Calculated properties

HSE06 hybrid DFT predicts that ordered Mg₀.₂₅Zn₀.₇₅S₀.₂₅Se₀.₇₅ (space group Pmm2, #25) has a theoretical band gap of 2.8 eV.

r2SCAN+D4 predicts that Li₂AlBSe₄ (space group I4̄, #82) has a static dielectric constant of 7.

r2SCAN+SOC gives Pt2Cd (space group P-3m1) a density of states within about 0.2 eV of the Fermi level of 0.510 states/eV per atom and a mean Fermi velocity of 5.795 10⁵ m/s.

r2SCAN meta-GGA gives InGa₆P₇ (space group R3m, #160) ((0001) biaxial strain, ε = +2%) an energy relative to the unstrained cell of 9.642 meV/atom and a mean in-plane stress, positive in tension of 3.552 GPa.

PET-MAD-S 1.6 (machine-learned potential) predicts that ordered PbGe₀.₂₅Sn₀.₇₅ (space group Amm2, #38) has a volume of 37 Å³/atom.

HSE06 hybrid DFT predicts that SrRuRhAs₂ (space group I4̄m2, #119) has an elastic constant C33 of 91.07 GPa, an elastic constant C44 of 22.22 GPa, a Poisson's ratio (Hill average) of 0.290, a longitudinal speed of sound in a polycrystal of 4.389 km/s, a transverse speed of sound in a polycrystal of 2.385 km/s and an elastic Debye temperature of 293.0 K.

HSE06 hybrid DFT gives V₂Ag (space group Fmmm, #69) a theoretical band gap of 0.0 eV.

PET-MAD-S 1.6 (machine-learned potential) gives K4SeS5 (space group Cm) a volume of 28 Å³/atom.